Computed values

formula & space group & case & method & remark & result \\
\hline
WNbCu3Al3 intermetallic & P4mm & - & PBEsol & - & phonon-limited resistivity at 300 K 52.6 μΩ cm \\
BSe & R-3m & (0001) biaxial strain, ε = +2% & r2SCAN+D3(BJ) & - & energy relative to the unstrained cell 10.99 meV/atom; mean in-plane stress, positive in tension 5.291 GPa \\
LuY2La3Se3S3 & Cm & - & HSE12s & - & density of states within about 0.4 eV of the Fermi level 0.357 states/eV per atom; energy of mixing from LaYSeS and LaLuSeS in the R3m structure 0.753 meV/atom \\
Ti3Ge4Si2 & C222 & - & LDA & doubtful: it includes the strain energy of another functional's geometry & energy of formation -0.53 eV/atom \\
lanthanum indium iron oxide (La2InFeO6) & R-3 & - & LDA+U & not the ground state & net moment 0.50 μB/atom \\
Ge3Si & P-4m2 & at a pressure of 2 GPa & r2SCAN & - & change in volume -2.476 % \\
beryllium zinc telluride (BeZn3Te4) & P3m1 & - & r2SCAN & - & energy of formation -0.51 eV/atom \\
ScNiCu intermetallic & Imma & - & HSE06 & - & calculated band gap 0.00 eV \\
TiCd2Se2S2 & Fmm2 & - & HSE06 & - & calculated band gap 2.11 eV \\
AsSeCl & P3m1 & (0001) biaxial strain, ε = -1.5% & HSE06+D3 & - & calculated band gap 1.86 eV \\
magnesium zirconium oxide (Mg2ZrO4) & C2/m & - & HSE06+BSE & - & binding energy of the lowest direct exciton 0.883 eV; energy of the lowest bright exciton 5.036 eV; refractive index at 589 nm with excitons 1.909 \\
iron aluminum germanide (FeAlGe) & P4/nmm & - & LAK & - & density of states within about 0.2 eV of the Fermi level 0.488 states/eV per atom \\
AlInAsSb & Pmmn & - & r2SCAN & - & density of states within about 0.2 eV of the Fermi level 0.335 states/eV per atom \\
Hg5SeTe4 & R3m & - & PET-OMat-S (machine-learned potential) & without LO-TO splitting & top optical phonon 148 cm-1 \\
Hf2Ge & I4/mcm & +4.5% uniaxial strain along [100], other dimensions held & HSE06 & doubtful & density of states within about 0.2 eV of the Fermi level 0.322 states/eV per atom \\
Cu9Sn2Rh intermetallic & Immm & - & SG4 & - & volume 13.2 Å³/atom \\